crystal & symmetry & system & functional & remark & result \\
\hline
alpha-Al$_2$O$_3$ & R$\bar{3}$c & C incorporated on the O sublattice neighboring N incorporated on the O sublattice (C$_{O}$–N$_{O}$), charge +2, spin 1/2, about C1 symmetry, nucleus: Al with 5 O at 1.86 to 2.00 Å and 1 N at 1.96 Å, 2.86 Å from the atom with the most spin & r2SCAN on HSE06 geometries & - & net unpaired spin inside the atomic Voronoi polyhedron 0.011 electrons \\
4H-SiC & P63mc & P on Si's site next to interstitial N, 4H polytype, charge +1, spin 1/2, on the quasi-cubic site of Si, about C1 symmetry, nucleus: P with 4 C at 1.73 to 1.82 Å, part of the defect, 1.73 Å from the atom with the most spin & DD-PBE0 on HSE06 geometries & - & net unpaired spin inside the atomic Voronoi polyhedron 0.015 electrons \\
c-Si & - & substitutional Au neighboring substitutional N (Au$_{Si}$–N$_{Si}$), charge +1, spin 1/2, about C1 symmetry, nucleus: Si with 4 Si at 2.32 to 2.36 Å, 6.09 Å from the atom with the most spin & r2SCAN on HSE06 geometries & - & net unpaired spin inside the atomic Voronoi polyhedron 0.038 electrons \\
monoclinic HfO$_2$ & - & La incorporated on the Hf sublattice neighboring a vacancy on the O sublattice (La$_{Hf}$–V$_{O}$), charge +2, spin 1/2, on the O site with 3 Hf at a mean 2.08 Å, about C1 symmetry, nucleus: Hf with 7 O at 2.06 to 2.18 Å, 4.34 Å from the atom with the most spin & PBEsol on HSE06 geometries & - & net unpaired spin inside the atomic Voronoi polyhedron 0.000 electrons \\
cubic Y$_2$O$_3$ & - & vacancy on the Y sublattice (V$_{Y}$), charge +1, spin 1, on the Y site with 6 O at a mean 2.28 Å, about C1 symmetry, nucleus: Y with 6 O at 2.21 to 2.33 Å, 2.28 Å from the atom with the most spin & PBEsol on HSE06 geometries & the state is in doubt & net unpaired spin inside the atomic Voronoi polyhedron -0.010 electrons \\
β-Si3N4 & P63/m & interstitial Au, charge -2, spin 1/2, about Cs symmetry, nucleus: Au with 4 Si at 2.54 to 2.68 Å and 7 N at 2.65 to 2.88 Å, part of the defect, 2.68 Å from the atom with the most spin & r2SCAN on HSE06 geometries & this charge is never the stable one & net unpaired spin inside the atomic Voronoi polyhedron 0.084 electrons \\
zinc-blende GaAs & F-43m & vacancy of As next to interstitial H, charge -1, spin 1/2, about C1 symmetry, nucleus: Ga with 3 As at 2.49 to 2.67 Å, 1 Ga at 2.73 Å and 1 H at 2.77 Å, 3.62 Å from the atom with the most spin & r2SCAN on HSE06 geometries & this charge is never the stable one & net unpaired spin inside the atomic Voronoi polyhedron 0.040 electrons \\
low quartz (SiO$_2$) & - & Tc incorporated on the Si sublattice (Tc$_{Si}$), charge +2, spin 1/2, about C2 symmetry, nucleus: Si with 4 O at 1.58 to 1.74 Å, 3.28 Å from the atom with the most spin, mean of 2 alike & PBEsol on HSE06 geometries & - & net unpaired spin inside the atomic Voronoi polyhedron 0.003 electrons \\
Si2N2O & Cmc21 & N on O's site, charge +1, spin 1, about Cs symmetry, nucleus: Si with 4 N at 1.69 to 1.77 Å, 1.77 Å from the atom with the most spin, mean of 2 alike & HSE & HSE06, which gave the structure, may spread the hole too far & net unpaired spin inside the atomic Voronoi polyhedron -0.016 electrons; PAW-sphere s spin population of the atom -0.006 electrons; p-projected spin magnetization within the atom's PAW sphere -0.018 electrons; atomic d spin population ρ$_d$ (PAW sphere) 0.001 electrons \\
HfZrO4 & Pc & vacancy of O next to a vacancy of Zr, polar orthorhombic phase, Hf and Zr in alternate (001) planes, charge -1, spin 1/2, on the O site with 1 Hf and 2 Zr at a mean 2.11 Å, about C1 symmetry, nucleus: Hf with 7 O at 2.09 to 2.23 Å, 2.09 Å from the atom with the most spin & r2SCAN on HSE06 geometries & this charge is never the stable one & net unpaired spin inside the atomic Voronoi polyhedron -0.007 electrons \\
C & Fd-3m & As on C's site, charge 0, spin 1/2, about C3v symmetry, nucleus: C with 4 C at 1.54 to 1.56 Å, 2.96 Å from the atom with the most spin, mean of 3 alike & r2SCAN on HSE06 geometries & the cell is far too small for this state & net unpaired spin inside the atomic Voronoi polyhedron 0.012 electrons \\
zinc-blende SiGe & F-43m & vacancy of Si, an ordered alloy, charge -1, spin 3/2, about Td symmetry, nucleus: Si with 4 Ge at 2.40 to 2.41 Å, 6.17 Å from the atom with the most spin, mean of 12 alike & HSE & - & net unpaired spin inside the atomic Voronoi polyhedron 0.017 electrons; PAW-sphere s spin population of the atom 0.001 electrons; p-projected spin magnetization within the atom's PAW sphere 0.006 electrons; atomic d spin population ρ$_d$ (PAW sphere) 0.001 electrons \\
rocksalt MgO & - & P incorporated on the O sublattice (P$_{O}$), charge +2, spin 1/2, about C2 symmetry, nucleus: P with 1 O at 1.74 Å and 4 Mg at 2.24 to 2.41 Å, part of the defect and with the most spin & PBEsol on HSE06 geometries & this charge is never the stable one & net unpaired spin inside the atomic Voronoi polyhedron 0.515 electrons \\
rutile SnO$_2$ & P4$_2$/mnm & vacancy on the Sn sublattice (V$_{Sn}$), charge -2, spin 1, about Ci symmetry, nucleus: Sn with 6 O at 2.02 to 2.08 Å, 2.07 Å from the atom with the most spin, mean of 2 alike & DD-PBE0 on HSE06 geometries & this charge is never the stable one & net unpaired spin inside the atomic Voronoi polyhedron -0.006 electrons \\
diamond-cubic Ge & Fd$\bar{3}$m & interstitial Ge (Ge$_{i}$), at the measured lattice, charge +1, spin 1/2, about Cs symmetry, nucleus: Ge with 4 Ge at 2.41 to 2.55 Å, part of the defect and with the most spin & HSE & this charge is never the stable one & net unpaired spin inside the atomic Voronoi polyhedron 0.393 electrons; PAW-sphere s spin population of the atom 0.025 electrons; p-projected spin magnetization within the atom's PAW sphere 0.194 electrons; atomic d spin population ρ$_d$ (PAW sphere) 0.003 electrons \\
monoclinic InGaZnO$_4$ & P2/m & vacancy on the In sublattice (V$_{In}$), Ga and Zn ordered in rows, charge -2, spin 1/2, on the In site with 6 O at a mean 2.19 Å, about Cs symmetry, nucleus: In with 6 O at 2.13 to 2.23 Å, 5.07 Å from the atom with the most spin, mean of 2 alike & DD-PBE0 on HSE06 geometries & - & net unpaired spin inside the atomic Voronoi polyhedron 0.000 electrons \\